{"formula": "Ge-O bond-breaking step in wet etching of GeO2 (modeled by the Ge(OH)3-OGe(OH)3 cluster) by liquid water", "case": "3 further explicit waters, in pure water, associative path", "xc": "LC-ωPBE-D3(BJ)/SMD//B3LYP-D4", "remark": "this method missed its lab check; the change with temperature is unreliable", "log₁₀(k_TST/s⁻¹) per bond (pure H₂O, 80 °C)": 3.4, "log₁₀(k_TST/s⁻¹) per bond (pure H₂O, 160 °C)": 3.2}